Computed values

Task: estimate the HSE06 result for Pt₄PbSr₄O₁₁ in P1̄.
Answer: calculated band gap 1.80 eV